Simulation summary

We ran r2SCAN+rVV10 + transition-state theory with a kT/h prefactor on a Si dangling bond (backed by two Si and one Ge, a centre of the Pb family) near the interface of SiO2/Si0.5Ge0.5(001) interface with the Si0.5Ge0.5 strained to Si (0.9 Å into the Si0.5Ge0.5 from interface 1, total charge 0, reaction: Si-H + HF → Si-F + H2) (remark: one path at one site in one model; the products have a lower arrangement; not checked against measurements) and found that its log10 of the zero-point-corrected reverse rate per second (at 125 °C) is -11.9 and its log10 of the zero-point-corrected reverse rate per second (at 400 °C) is -1.5.